Simulation summary

r2SCAN+rVV10 gives BaW4N6 [Pmm2] a surface energy of the most stable facet and termination of 1.10 J m-2.

revTPSS predicts that Ta2Ru8Al7Ge [Amm2] has a D_calc of 9.52 g cm⁻³ and a N(E_F) of 0.18 per eV per atom.